r2SCAN gives a Se_As center in AlNa3As2 (Ibam, No. 72) (site fraction 1/16) a substitutional energy of -0.06 eV.
PBEsol gives an Au_Pd center in Ga2PdRhLa (I-4m2, No. 119) (site fraction 1/5) a substitutional energy of 0.61 eV.
optPBE-vdW predicts that Bi substituting for Sb in In3Ga3As5Sb (Pmm2) (1 in 4) (remark: doubtful: it includes the strain energy of another functional's geometry) has a substitutional energy of 0.35 eV.
HSE06 predicts that a Te_As center (site 4 of 4) in Ga3In3As4Sb2 (Pm, No. 6) (site fraction 1/8) (remark: doubtful) has a substitutional energy of 0.55 eV.
LDA predicts that an In_Ti center in TiZrSeTe3 (Pm, No. 6) (site fraction 1/4) (remark: doubtful: it includes the strain energy of another functional's geometry) has a substitutional energy of 2.30 eV.
optB88-vdW predicts that a Bi_Pb center (site 1 of 3) in Pb6Se5Te (P-3m1, No. 164) (site fraction 1/18) (remark: doubtful: it includes the strain energy of another functional's geometry) has a substitutional energy of 1.11 eV.
PBEsol predicts that an Au_Ru center in Al3Ru2 (I4/mmm, No. 139) (site fraction 1/18) has a substitutional energy of 0.43 eV.
MACE-MPA-0 (machine-learned potential) gives a Sn_In center in InTe (Fm-3m, No. 225) (site fraction 1/16) a substitutional energy of 0.05 eV.
r2SCAN+rVV10+SOC predicts that a Pb_Ga center in GaRhLa (P4/nmm, No. 129) (site fraction 1/8) has a substitutional energy of 0.60 eV.
PET-OMAD-S (machine-learned potential) gives a Sn_Sb center (site 2 of 7) in Al8AsSb7 (P3m1, No. 156) (site fraction 1/21) a substitutional energy of 1.05 eV.
PET-OMAD-S (machine-learned potential) gives a P_As center (site 5 of 6) in AlGa2B3As6 (P1, No. 1) (site fraction 1/24) a substitutional energy of -0.38 eV.
BLYP predicts that B substituting for O in La5Si3O (P63/mcm) (1 in 4) (remark: doubtful: it includes the strain energy of another functional's geometry) has a substitutional energy of 6.41 eV.
PBEsol predicts that As substituting for Nb in KNbO3 (Pm) (1 in 6) has a substitutional energy of 6.29 eV.
vdW-DF-cx gives Cl substituting for S in SnSSe (F-43m) (1 in 16) (remark: doubtful: it includes the strain energy of another functional's geometry) a substitutional energy of -0.93 eV.
SevenNet-l3i5 (machine-learned potential) predicts that a Sb_Mo center (next to 4 S and 2 Se) in VMoS3Se (P1, No. 1) (site fraction 1/4) (remark: doubtful: it includes the strain energy of another functional's geometry) has a substitutional energy of 3.91 eV.
PET-OMAD-S (machine-learned potential) gives a Zr_Pt center in Pt2B (P6_3/mmc, No. 194) (site fraction 1/16) a substitutional energy of -1.49 eV.
PBEsol predicts that a Na_Li center (site 2 of 3) in TaLi7O6 (R3, No. 146) (site fraction 1/14) has a substitutional energy of 1.41 eV.
PET-OMat-S (machine-learned potential) gives a Sb_As center in In4P3As (Pmm2, No. 25) (site fraction 1/4) a substitutional energy of 0.48 eV.
OFR2 predicts that a W_Sc center in Ga3RuSc3Ge2 (P31m, No. 157) (site fraction 1/9) (remark: doubtful: it includes the strain energy of another functional's geometry) has a substitutional energy of 3.48 eV.
HSE06 gives a Ti_Eu center in Bi2EuO4Br (P4/mmm, No. 123) (site fraction 1/4) (remark: doubtful: it includes the strain energy of another functional's geometry) a substitutional energy of 1.85 eV.
PET-MAD-S 1.6 (machine-learned potential) predicts that a Br_Si center in beta-MoSi2 (P6_222, No. 180) (site fraction 1/18) has a substitutional energy of 4.13 eV.
PET-MAD-S 1.6 (machine-learned potential) predicts that a Sb_Se center (site 4 of 4) in 4H-NbSe2 (site fraction 1/24) (remark: doubtful: it includes the strain energy of another functional's geometry) has a substitutional energy of 1.91 eV.
r2SCAN predicts that a Te_S center (next to 1 Ca and 3 Mo) in Chevrel phase Mo6CaS8 (site fraction 1/16) has a substitutional energy of 1.53 eV.
PBEsol predicts that a Ga_Sn center (site 4 of 6) in Sn6Au2NiPd6 (P3m1, No. 156) (site fraction 1/18) (remark: doubtful) has a substitutional energy of -0.30 eV.